Calculated properties

According to ωB97M-V//ωB97X-D3(BJ), the gas-phase dissociation GaMe2(GeH3)⁻ → GaMe(GeH3) + CH3⁻ (remark: not checked against measurements) has a dissociation energy at 0 K of 3.51 eV.
At the ωB97M-V//ωB97X-D3(BJ) level, the fragmentation of gaseous GaCl3(CO)⁺ to GaCl2(CO)⁺ and a neutral Cl atom (remark: not checked against measurements) shows a dissociation energy at 0 K of 0.93 eV.
According to ωB97M-V//ωB97X-D3(BJ), the gas-phase dissociation RuCpMe⁻ → RuMe + Cp⁻ (remark: not checked against measurements; unsure, as CCSD(T) disagrees; a ground state's spin is unsure) has a dissociation energy at 0 K of 2.46 eV.
At the ωB97M-V//ωB97X-D3(BJ) level, the gas-phase dissociation SiCl(OEt)⁺ → SiCl⁺ + OEt (remark: not checked against measurements; a structure keeps a stray imaginary mode) shows a dissociation energy at 0 K of 2.91 eV.
According to ωB97M-V//ωB97X-D3(BJ), gas-phase OH elimination from Bi(OH)3⁻ yielding Bi(OH)2⁻ (remark: not checked against measurements) has a dissociation energy at 0 K of 2.61 eV.
According to ωB97M-V//ωB97X-D3(BJ), the gas-phase dissociation RuMe⁺ → Ru⁺ + CH3 (remark: not checked against measurements; a ground state's spin is unsure; an atom's spin-orbit lowering may be too small) has a dissociation energy at 0 K of 1.72 eV.
At the ωB97M-V//ωB97X-D3(BJ) level, loss of CF3⁺ from gaseous Ta(CF3)F4⁺ to leave neutral TaF4 (remark: not checked against measurements) shows a dissociation energy at 0 K of 1.81 eV.
According to ωB97M-V//ωB97X-D3(BJ), the gas-phase dissociation FeCpH(CO)⁺ (rearranged) → FeCp(CO)⁺ + H (remark: not checked against measurements; a ground state's spin is unsure) has a dissociation energy at 0 K of 2.33 eV.
At the ωB97M-V//ωB97X-D3(BJ) level, the gas-phase dissociation NiF(dmap)⁻ → NiF + dmap⁻ (dmap: 1-dimethylamino-2-propoxo) (remark: not checked against measurements) shows a dissociation energy at 0 K of 3.55 eV.
According to ωB97M-V//ωB97X-D3(BJ), PH⁺ → P⁺ + H in the gas phase (remark: not checked against measurements) has a dissociation energy at 0 K of 3.39 eV.
According to ωB97M-V//ωB97X-D3(BJ), the gas-phase dissociation Nb(OMe)2⁺ → Nb(OMe) + OCH3⁺ (rearranged) (remark: not checked against measurements) has a dissociation energy at 0 K of 5.72 eV.
At the ωB97M-V//ωB97X-D3(BJ) level, the gas-phase dissociation SnMe(NH2)2⁺ → Sn(NH2)2 + CH3⁺ (remark: not checked against measurements) shows a dissociation energy at 0 K of 4.31 eV.
According to ωB97M-V//ωB97X-D3(BJ), the gas-phase dissociation SnHEt2⁻ → SnHEt⁻ + C2H5 (remark: not checked against measurements) has a dissociation energy at 0 K of 2.24 eV.
At the ωB97M-V//ωB97X-D3(BJ) level, the fragmentation of gaseous ZrFCl2⁺ to ZrCl2⁺ and a neutral F atom (remark: not checked against measurements) shows a dissociation energy at 0 K of 6.12 eV.
At the ωB97M-V//ωB97X-D3(BJ) level, the gas-phase dissociation GaCpMe2⁻ (rearranged) → GaMe2 + Cp⁻ (remark: not checked against measurements) shows a dissociation energy at 0 K of 1.25 eV.
At the ωB97M-V//ωB97X-D3(BJ) level, loss of O⁻ from gaseous HfO2⁻ to give HfO (remark: not checked against measurements) shows a dissociation energy at 0 K of 5.88 eV.
According to ωB97M-V//ωB97X-D3(BJ), CBr⁻ → Br⁻ + C (gas phase) (remark: not checked against measurements) has a dissociation energy at 0 K of 1.54 eV.
According to ωB97M-V//ωB97X-D3(BJ), loss of Br⁻ from gaseous MoCl3Br⁻ to give MoCl3 (remark: not checked against measurements) has a dissociation energy at 0 K of 2.34 eV.
According to ωB97M-V//ωB97X-D3(BJ), loss of F⁻ from gaseous SiHF2I⁻ to give SiHFI (remark: not checked against measurements) has a dissociation energy at 0 K of 3.81 eV.
According to ωB97M-V//ωB97X-D3(BJ), gas-phase SiH3 elimination from B(SiH3)3⁻ yielding B(SiH3)2⁻ (remark: not checked against measurements) has a dissociation energy at 0 K of 3.82 eV.
According to ωB97M-V//ωB97X-D3(BJ), the gas-phase dissociation MgCl(OiPr)⁺ → MgCl⁺ + OiPr (remark: not checked against measurements) has a dissociation energy at 0 K of 2.63 eV.
According to ωB97M-V//ωB97X-D3(BJ), formation of the O⁺ fragment ion from gaseous FCO⁺ by neutral loss of CF (remark: not checked against measurements) has a dissociation energy at 0 K of 11.33 eV.
According to ωB97M-V//ωB97X-D3(BJ), the gas-phase dissociation WCl3⁺ → WCl2 + Cl⁺ (remark: not checked against measurements; a ground state's spin is unsure) has a dissociation energy at 0 K of 9.14 eV.
At the ωB97M-V//ωB97X-D3(BJ) level, loss of H⁻ from gaseous GaH(OH)2⁻ to give Ga(OH)2 (remark: not checked against measurements) shows a dissociation energy at 0 K of 2.83 eV.
At the ωB97M-V//ωB97X-D3(BJ) level, the gas-phase dissociation NbO(OMe)2⁺ → NbO(OMe)⁺ + OCH3 (remark: not checked against measurements) shows a dissociation energy at 0 K of 4.66 eV.
According to ωB97M-V//ωB97X-D3(BJ), the gas-phase dissociation LuBr2⁺ → LuBr⁺ + Br (remark: not checked against measurements) has a dissociation energy at 0 K of 3.94 eV.
At the ωB97M-V//ωB97X-D3(BJ) level, the gas-phase dissociation GeH3(OtBu)⁻ → GeH2(OtBu) + H⁻ (remark: not checked against measurements; the ion is at best metastable) shows a dissociation energy at 0 K of 2.04 eV.
According to ωB97M-V//ωB97X-D3(BJ), the gas-phase dissociation RuCp2⁺ → RuCp + Cp⁺ (remark: not checked against measurements) has a dissociation energy at 0 K of 7.03 eV.
According to ωB97M-V//ωB97X-D3(BJ), the gas-phase dissociation InCl2(NMe3)⁺ → InCl2⁺ + NMe3 (remark: not checked against measurements) has a dissociation energy at 0 K of 2.55 eV.
According to ωB97M-V//ωB97X-D3(BJ), the gas-phase dissociation BMeBr2⁻ → BMeBr⁻ + Br (remark: not checked against measurements) has a dissociation energy at 0 K of 3.80 eV.
At the ωB97M-V//ωB97X-D3(BJ) level, the gas-phase dissociation GeCl2(OtBu)⁻ → GeCl(OtBu) + Cl⁻ (remark: not checked against measurements) shows a dissociation energy at 0 K of 1.74 eV.
At the ωB97M-V//ωB97X-D3(BJ) level, gas-phase CO elimination from Ir(SiH3)(CO)4⁻ yielding Ir(SiH3)(CO)3⁻ (remark: not checked against measurements) shows a dissociation energy at 0 K of 0.09 eV.